Computed values

DFT-r2SCAN predicts that Al₈Mn₄Nd in #139 has a spin polarisation of the current, negative for the minority spin of 0.00 %, a lowest plasma frequency of any direction of 2.31 eV, a highest plasma frequency of any direction of 2.84 eV, a resistivity times mean free path of 28.7 10⁻¹⁶ Ω m², a resistivity times mean free path, along the best axis of 22.1 10⁻¹⁶ Ω m² and a resistivity times mean free path, along the worst axis of 33.6 10⁻¹⁶ Ω m². DFT-r2SCAN predicts that UCoAl4 in P-62m has a spin polarisation of the current, negative for the minority spin of 0.00 %, a lowest plasma frequency of any direction of 1.41 eV, a highest plasma frequency of any direction of 1.82 eV, a resistivity times mean free path of 38.6 10⁻¹⁶ Ω m², a resistivity times mean free path, along the best axis of 28.2 10⁻¹⁶ Ω m² and a resistivity times mean free path, along the worst axis of 47.4 10⁻¹⁶ Ω m². DFT-r2SCAN predicts that GaCo₂Zr₂ in #127 has a spin polarisation of the current, negative for the minority spin of 0.00 %, a lowest plasma frequency of any direction of 2.42 eV, a highest plasma frequency of any direction of 3.37 eV, a resistivity times mean free path of 18.5 10⁻¹⁶ Ω m², a resistivity times mean free path, along the best axis of 14.5 10⁻¹⁶ Ω m² and a resistivity times mean free path, along the worst axis of 21.5 10⁻¹⁶ Ω m². DFT-r2SCAN gives B19 IrMo a spin polarisation of the current, negative for the minority spin of 0.00 %, a lowest plasma frequency of any direction of 6.56 eV, a highest plasma frequency of any direction of 7.34 eV, a resistivity times mean free path of 7.0 10⁻¹⁶ Ω m², a resistivity times mean free path, along the best axis of 5.9 10⁻¹⁶ Ω m² and a resistivity times mean free path, along the worst axis of 8.2 10⁻¹⁶ Ω m². DFT-r2SCAN predicts that GdCoSi in P4/nmm has a spin polarisation of the current, negative for the minority spin of 0.00 %, a lowest plasma frequency of any direction of 1.92 eV, a highest plasma frequency of any direction of 3.21 eV, a resistivity times mean free path of 20.8 10⁻¹⁶ Ω m², a resistivity times mean free path, along the best axis of 16.6 10⁻¹⁶ Ω m² and a resistivity times mean free path, along the worst axis of 42.3 10⁻¹⁶ Ω m². DFT-r2SCAN predicts that GdCu5Al7 in Imm2 has a spin polarisation of the current, negative for the minority spin of 0.00 %, a lowest plasma frequency of any direction of 3.54 eV, a highest plasma frequency of any direction of 4.72 eV, a resistivity times mean free path of 19.8 10⁻¹⁶ Ω m², a resistivity times mean free path, along the best axis of 15.1 10⁻¹⁶ Ω m² and a resistivity times mean free path, along the worst axis of 26.2 10⁻¹⁶ Ω m². DFT-r2SCAN gives Ga₄Rh₅Fe in #123 a spin polarisation of the current, negative for the minority spin of 0.00 %, a lowest plasma frequency of any direction of 1.88 eV, a highest plasma frequency of any direction of 4.01 eV, a resistivity times mean free path of 20.7 10⁻¹⁶ Ω m², a resistivity times mean free path, along the best axis of 15.3 10⁻¹⁶ Ω m² and a resistivity times mean free path, along the worst axis of 69.9 10⁻¹⁶ Ω m². DFT-r2SCAN gives Zn₂Ni₉Mo in #123 a spin polarisation of the current, negative for the minority spin of 0.00 %, a lowest plasma frequency of any direction of 1.11 eV, a highest plasma frequency of any direction of 2.93 eV, a resistivity times mean free path of 21.9 10⁻¹⁶ Ω m², a resistivity times mean free path, along the best axis of 15.3 10⁻¹⁶ Ω m² and a resistivity times mean free path, along the worst axis of 157.5 10⁻¹⁶ Ω m². DFT-r2SCAN gives Al₄Fe₃Mn in #123 a spin polarisation of the current, negative for the minority spin of -7 %, a lowest plasma frequency of any direction of 2.73 eV, a highest plasma frequency of any direction of 3.08 eV, a resistivity times mean free path of 19.7 10⁻¹⁶ Ω m², a resistivity times mean free path, along the best axis of 17.7 10⁻¹⁶ Ω m² and a resistivity times mean free path, along the worst axis of 25.5 10⁻¹⁶ Ω m². DFT-r2SCAN gives Rh₁₂Na₂Si₇ in #174 a spin polarisation of the current, negative for the minority spin of 0.00 %, a lowest plasma frequency of any direction of 1.70 eV, a highest plasma frequency of any direction of 1.74 eV, a resistivity times mean free path of 34.3 10⁻¹⁶ Ω m², a resistivity times mean free path, along the best axis of 33.7 10⁻¹⁶ Ω m² and a resistivity times mean free path, along the worst axis of 34.6 10⁻¹⁶ Ω m². DFT-r2SCAN gives Al₄YCa in #216 a spin polarisation of the current, negative for the minority spin of 0.00 %, a lowest plasma frequency of any direction of 4.34 eV, a highest plasma frequency of any direction of 4.34 eV, a resistivity times mean free path of 15.6 10⁻¹⁶ Ω m², a resistivity times mean free path, along the best axis of 15.6 10⁻¹⁶ Ω m² and a resistivity times mean free path, along the worst axis of 15.6 10⁻¹⁶ Ω m². DFT-r2SCAN predicts that Er2OsAl3 in P63/mmc has a spin polarisation of the current, negative for the minority spin of 0.00 %, a lowest plasma frequency of any direction of 2.48 eV, a highest plasma frequency of any direction of 2.61 eV, a resistivity times mean free path of 24.3 10⁻¹⁶ Ω m², a resistivity times mean free path, along the best axis of 23.0 10⁻¹⁶ Ω m² and a resistivity times mean free path, along the worst axis of 27.5 10⁻¹⁶ Ω m². DFT-r2SCAN gives Al₃NiHf₂ in #194 a spin polarisation of the current, negative for the minority spin of -8 %, a lowest plasma frequency of any direction of 2.56 eV, a highest plasma frequency of any direction of 4.15 eV, a resistivity times mean free path of 16.4 10⁻¹⁶ Ω m², a resistivity times mean free path, along the best axis of 10.0 10⁻¹⁶ Ω m² and a resistivity times mean free path, along the worst axis of 24.2 10⁻¹⁶ Ω m². r²SCAN+rVV10 predicts that Heusler SnCuRh₂ in #225 has a spin polarisation of the current, negative for the minority spin of 0.00 %, a root-mean-square Fermi velocity of 6.15 10⁵ m/s, a lowest plasma frequency of any direction of 5.18 eV, a resistivity times mean free path of 13.3 10⁻¹⁶ Ω m², a resistivity times mean free path, along the best axis of 13.3 10⁻¹⁶ Ω m² and a resistivity times mean free path, along the worst axis of 13.3 10⁻¹⁶ Ω m². DFT-r2SCAN gives Mn5Al8 in I-43m a spin polarisation of the current, negative for the minority spin of 0.00 %, a lowest plasma frequency of any direction of 1.32 eV, a highest plasma frequency of any direction of 1.32 eV, a resistivity times mean free path of 48.5 10⁻¹⁶ Ω m², a resistivity times mean free path, along the best axis of 48.5 10⁻¹⁶ Ω m² and a resistivity times mean free path, along the worst axis of 48.5 10⁻¹⁶ Ω m². DFT-r2SCAN predicts that Rh₇Sb in #225 has a spin polarisation of the current, negative for the minority spin of 0.00 %, a lowest plasma frequency of any direction of 5.61 eV, a highest plasma frequency of any direction of 5.61 eV, a resistivity times mean free path of 6.9 10⁻¹⁶ Ω m², a resistivity times mean free path, along the best axis of 6.9 10⁻¹⁶ Ω m² and a resistivity times mean free path, along the worst axis of 6.9 10⁻¹⁶ Ω m².